DFT results

Calculations on monoclinic V$_{2}$TiHfO$_{8}$ (#6) with PBEsol yield a net magnetization of 0.17 μB per atom. With LDA, we obtain for a (110) slab of tetragonal FeMnV$_{2}$ (#123) (8.0 Å film) a net magnetization of 0.00 μB per atom. Calculations on a (0001) slab of hexagonal Fe$_{3}$Re (#194) (4.0 Å film) with r2SCAN (remark: doubtful) yield a net magnetization of 1.22 μB per atom. Calculations on cubic ReK$_{2}$I$_{6}$ (#225) with AM05 yield a net magnetization of 0.33 μB per atom. With RPBE, we obtain for a (010) film of ordered Hf$_{0.5}$Ti$_{0.5}$Si (about 10 Å thick (on the ordered crystal's own axes), with Ta for the outermost Hf) a net magnetization of 0.06 μB per atom. Calculations on cubic VLi$_{6}$Br$_{8}$ (#225) with PBE yield a net magnetization of 0.20 μB per atom. Calculations on tetragonal CoFeTaSc (#99) with LDA yield a net magnetization of 0.16 μB per atom. With vdW-DF-cx, we obtain for a (111) slab of cubic Co$_{3}$Fe (#221) (6.0 Å film) a net magnetization of 1.88 μB per atom. Calculations on tetragonal InCo$_{2}$TiN (#123) with LDA yield a net magnetization of 0.38 μB per atom. Calculations on cubic Cr$_{4}$ZnCaS$_{8}$ (#216) with PBEsol yield a net magnetization of 0.86 μB per atom. With PBEsol, we obtain for a (111) film of Ta (about 10 Å thick, with Fe for the outermost Ta) a net magnetization of 0.25 μB per atom. Calculations on the (11-20) surface of CdMnSSe (R3m) (5.7 Å film) with LDA (remark: not the ground state) yield a net magnetization of 1.03 μB per atom. With PBEsol, we obtain for the (11-20) surface of L11 NiCu (R-3m) (6.2 Å film) (remark: doubtful) a net magnetization of 0.18 μB per atom. With PBEsol, we obtain for a (110) slab of cubic GdS (#225) (9.8 Å film) (remark: not the ground state) a net magnetization of 3.50 μB per atom. With r2SCAN, we obtain for orthorhombic CuAuPtRu (#25) (remark: doubtful) a net magnetization of 0.39 μB per atom. Calculations on a (100) slab of tetragonal SnMnGe (#129) (10.8 Å film) with WC (remark: not the ground state) yield a net magnetization of 0.97 μB per atom. Calculations on a (0001) film of Co (about 10 Å thick) with PBE yield a net magnetization of 1.65 μB per atom. Calculations on tetragonal Ni$_{6}$Pt$_{2}$Co$_{6}$FeMn (#121) with WC yield a net magnetization of 1.17 μB per atom. Calculations on tetragonal Ni$_{3}$Pd$_{3}$FeV (#115) with vdW-DF-cx yield a net magnetization of 0.66 μB per atom. Calculations on a (110) slab of Heusler SnMnNi$_{2}$ (6.3 Å film) with LDA yield a net magnetization of 1.12 μB per atom. With PBEsol, we obtain for a (10$\bar{1}$0) slab of hcp Ni (#194) (10.6 Å film) a net magnetization of 0.65 μB per atom. Calculations on the (010) surface of Mn2CoNiP2 (P21/m) (3.4 Å film) with PBEsol yield a net magnetization of 1.19 μB per atom. Calculations on B2 CoHf with PBE (remark: doubtful) yield a net magnetization of 0.46 μB per atom. With PBE, we obtain for tetragonal CeB$_{2}$C$_{2}$ (#127) a net magnetization of 0.13 μB per atom.